Computed values

## TcI3Br (P21/m)
r2SCAN+rVV10 shifted to the HSE06 gap results
refractive index at long wavelengths: 3.02
electronic permittivity: 9.12
refractive index at 589 nm: 3.58
birefringence at long wavelengths: 0.334
birefringence at 589 nm: 0.324
onset of direct absorption at 1 per μm: 1.25 eV

## Fr2LiPS4 (#70)
HSE06 hybrid DFT results
calculated band gap: 3.89 eV

## HfRuIrGa (#216)
HSE06 hybrid DFT results
calculated band gap: 0.15 eV

## HfTaNb4 (#12)
r2SCAN meta-GGA results
states at the Fermi level per eV per atom of its element (Hf 5d): 1.40
states at the Fermi level per eV per atom of its element (Ta 5d): 1.22
states at the Fermi level per eV per atom of its element (Nb 4d): 1.36